First-principles data

With transition-state theory on optB88-vdW//r²SCAN+rVV10 (no better than guessing on published processes), we obtain for the initial uptake of (tert-butylimido)tris(dimethylamido)tantalum after the inhibitor aniline (100 Pa; a layer with a one-molecule gap in each cell wherever it stays) on clean Ru(0001) vs. amorphous SiO$_2$ with 4.1 OH/nm² (precursor pressure at the surface 10 Pa) (remark: r2SCAN+rVV10 missed its lab check on sticking probabilities; first steps on ideal surfaces, not a film's selectivity; one patch of a glass that a learned potential made; the limits are for a further step that takes 1 s or no time; the slab has a lower form; this approach missed its lab check on selectivity; uptake on Ru(0001) may be too high) a lower bound on log10 of the ratio of uptake rates, Ru(0001) to SiO$_2$, at 250 °C of -7.0, a lower bound on log10 of the ratio of uptake rates, Ru(0001) to SiO$_2$, at 350 °C of -9.5, an upper limit of log10 of the uptake rate on Ru(0001) over that on SiO$_2$ at 250 °C of 0.0 and an upper limit of log10 of the uptake rate on Ru(0001) over that on SiO$_2$ at 350 °C of -0.4.